- InTi$_2$ in Cmcm: HISS+SOC calculated energy gap 0.0 eV
- SnSi$_3$ in Pmmn, -4.5% uniaxial strain along [010]: DFT-HSE06 calculated energy gap 0.7 eV
- Ga$_4$Cr in Im$\bar{3}$m: SCAN calculated energy gap 0.0 eV
- V$_2$PbSrO$_8$ in P$\bar{3}$, on the lattice of SrGeV2O8: rSCAN calculated energy gap 3.1 eV